First-principles data

According to r2SCAN+rVV10, the band of the bend of OH bonded to Si (mixed with the Si-O stretch of OH bonded to Si; motion of the slab's own bonds; the higher in wavenumber of 2 such; one mode per cell) at the reacting site after the step Mg-O-H* + HfCl4 → Mg-O-HfCl3* + HCl (earlier: MgCp2 binds at O-H and loses Cp as CpH, then H2O replaces the grafted group's Cp with OH, releasing CpH) on α-cristobalite SiO$_{2}$(101) slab bearing 4.9 single silanols (≡Si-OH) per square nanometer of surface (supercell cross-section 1.6 nm²) (remark: not checked against measurements; the product may have lower forms) has an I$_{IR}$ per cell (E ⊥ surface) of 37 km/mol.